With the learned potential PET-MAD, at its own relaxed structure and not DFT's, we obtain for Li2ReP2 in P4/mbm a V0 (MLIP-relaxed structure) of 13.49 Å^3/atom, an E_f (MLIP energies, MLIP-relaxed geometries) of -0.483 eV atom⁻¹ and a formation energy with respect to competing phases, with relaxations and energies from the same ML interatomic potential of 144 meV per atom.
Calculations on OsPtBe₃ in I4mm with the learned potential PET-MAD, at its own relaxed structure and not DFT's yield a V0 (MLIP-relaxed structure) of 10.54 Å^3/atom, an E_f (MLIP energies, MLIP-relaxed geometries) of -0.382 eV atom⁻¹ and a formation energy with respect to competing phases, with relaxations and energies from the same ML interatomic potential of 93 meV per atom.